Calculated properties

The (100) surface of MgPSn [P4/nmm] (slab thickness = 17.5 Å) was studied in DFT-PBEsol, where its density of electronic states g(E) within roughly 0.2 eV on either side of the Fermi level equals 0.236 states/eV per atom. Within SevenNet-0 (machine-learned potential), CoPd12Rh2 [C2/m] is found to have a Hill-averaged shear modulus G_H of 48.25 GPa, an E_Hill of 132.2 GPa, a highest phonon frequency at q = 0 for the cell used in the calculation of 176.0 1/cm, a formation energy referenced to the R-3m phases of RhPd4 and CoPd4 of 2.932 meV per atom, a ν (Hill average) of 0.370 and a polycrystalline P-wave velocity of 4.544 km/s. Within DFT-HSE06, Br2CdCl4RbSb [C2] (remark: doubtful: it includes the strain energy of another functional's geometry) is found to have a formation energy referenced to the P312 phases of RbCdSbCl6 and RbCdSbBr6 of 0.025 meV per atom. TaNi2Te3 [P21/m] was studied in r2SCAN+D3(BJ), where its avg. interlayer spacing equals 6.873 angstrom. NaO6ScSn2 [R3] was studied in DFT-PBEsol, where its mean atomic volume equals 12.1 Å^3/atom. Within r2SCAN+D3(BJ), a neutral Hf monovacancy in HfSe5 [Cmcm] (36-atom cell, Hf-rich growth conditions) is found to have a formation energy of 6.68 eV. Within DFT-PBEsol, the (010) surface of AuGaSe2 [Pna21] (slab thickness = 4.3 Å) is found to have a valence band maximum below the vacuum level of 5.75 eV. Zn substituting for Ga in InGaS3 [P61] (1 in 6) was studied in PET-OMAD-S (machine-learned potential), where its energy of substitution equals 0.89 eV. A sheet of CdAt2 [R-3m] (2 layers) was studied in PET-MAD-S 1.6+D3(BJ) (machine-learned potential), where its cleavage energy E_cl equals 0.28 J/m². Within DFT-PBEsol, a Zr-on-Sc substitution in B4Sc [P4/mbm] (1 of 8 replaced) is found to have a density of electronic states g(E) within roughly 0.4 eV on either side of the Fermi level of 0.133 states/eV per atom. An Ag-on-Pd substitution in BaPdSr3 [Pm-3m] (dopant: Ag, 12.5%) was studied in r2SCAN+SOC, where its density of electronic states g(E) within roughly 0.4 eV on either side of the Fermi level equals 0.840 states/eV per atom. The (101) surface of NiPZr4 [P4/mcc] (slab thickness = 4.1 Å) was studied in DFT-HSE06, where its density of electronic states g(E) within roughly 0.2 eV on either side of the Fermi level equals 0.730 states/eV per atom. S substituting for P in Zr4CuP [P4/mcc] (1 in 4) was studied in DFT-HSE06, where its energy of substitution equals 0.07 eV. Within vdW-DF3-opt2, Al3GeMg3PdSn [P-6] is found to have a density of electronic states g(E) within roughly 0.4 eV on either side of the Fermi level of 0.259 states/eV per atom and a formation energy referenced to the P-62m phases of Mg3PdAl3Ge2 and Mg3PdAl3Sn2 of 7.715 meV per atom. Within SG4, Ge4Pt3 [C2/m] is found to have a density of electronic states g(E) within roughly 0.4 eV on either side of the Fermi level of 0.324 states/eV per atom. Within DFT-HSE06, NaAgGa2Te4 [I-4] is found to have a heat of formation of -0.54 eV/atom. CdMgSeTe [Cc] was studied in DFT-r2SCAN, where its mean atomic volume equals 30.8 Å^3/atom. Within DFT-PBEsol, Ag7Pd5 [C2/m] is found to have a lowest ω_opt(Γ) (< 0 if imaginary) of 57.87 1/cm. The neutral Sr self-interstitial in CdCl6Cs2Sr [Fm-3m] (calculated in a cell of 30 atoms) was studied in DD-r2SCANH (remark: doubtful: the moment doesn't fit the electron count, so bands are partly filled on this k-mesh), where its computed maximum bandgap in the neighbourhood of the Fermi energy equals 5.471 eV, its computed E_LUMO − E_HOMO equals 0.000 eV, its net magnetic moment of the simulation cell (spin only) equals 1 μB and its max. atomic spin moment m_s equals 0.210 μB. Within rMS-RPBEl, a neutral Hf monovacancy (site 1 of 3) in Hf5N6Y [C2/m] (36 atoms per supercell, pure elements as reference) (remark: doubtful: it includes the strain energy of another functional's geometry) is found to have a formation energy of 1.91 eV. Ta2W4Mo [R-3m] was studied in r2SCAN+rVV10, where its density of electronic states g(E) within roughly 0.4 eV on either side of the Fermi level equals 0.386 states/eV per atom. Within DFT-HSE06, the (110) surface of Ag3Br2Cl2 [P-1] (slab thickness = 9.2 Å) (remark: doubtful: it includes the strain energy of another functional's geometry) is found to have an E_surf of 0.10 J/m². Within DFT-PBEsol, the (11-20) surface of CaMgCu2P2 [P-3m1] (3.9 Å film) is found to have a valence band maximum below the vacuum level of 3.97 eV. Within DFT-r2SCAN, the (010) surface of CuLa6Se5 [C2/m] (slab thickness = 6.4 Å) is found to have a WF of 2.69 eV. A Si-on-Ge substitution in Al3CuGe2Zr3 [P-62m] (1 of 6 replaced) was studied in r2SCAN+D3(BJ)-ATM, where its density of electronic states g(E) within roughly 0.4 eV on either side of the Fermi level equals 0.330 states/eV per atom. Within DFT-PBEsol, Pt3PdNi4 [P4mm] is found to have a unit-cell edge length a of 2.682 angstrom and a length of lattice vector c of 14.21 angstrom. A Nb-on-Sc substitution in discandium carbide (Sc2C) [P-3m1] (1 of 18 replaced) was studied in DFT-HSE06, where its energy of substitution equals 0.43 eV. Within DFT-r2SCAN, an Y-on-Yb substitution in MgZn2-type Os2Yb (1 of 12 replaced) is found to have a density of electronic states g(E) within roughly 0.4 eV on either side of the Fermi level of 2.789 states/eV per atom. N2ScY [I41/amd] was studied in MS2 (remark: doubtful: it includes the strain energy of another functional's geometry), where its heat of formation equals -1.90 eV/atom. Within r2SCAN+D4, a neutral P vacancy in Ga3BN3P [P3m1] (32-atom cell, from the pure elements) is found to have a formation energy of 3.95 eV. The neutral Zn self-interstitial in CdHgTe8Zn6 [Cm] (calculated in a cell of 32 atoms) was studied in DFT-r2SCAN, where its largest atomic shift in the host crystal equals 2.714 angstrom. The (11-20) surface of AgBiSr [R-3m] (slab thickness = 7.5 Å) was studied in BLYP, where its density of electronic states g(E) within roughly 0.2 eV on either side of the Fermi level equals 0.351 states/eV per atom.